When Ac2NOCl (No. 156) is calculated with r2SCAN, the average volume per atom is 23.4 A^3/atom. We ran PBEsol on TiNiPt2AlGa (Amm2) and found that its average volume per atom is 14.0 A^3/atom. When MnAl2HfO6 (R3) is calculated with PBEsol (remark: not the ground state), the average volume per atom is 9.9 A^3/atom. We ran MACE-MPA-0 (machine-learned potential) on AgCu2PS4 (No. 121) and found that its average volume per atom is 18.9 A^3/atom.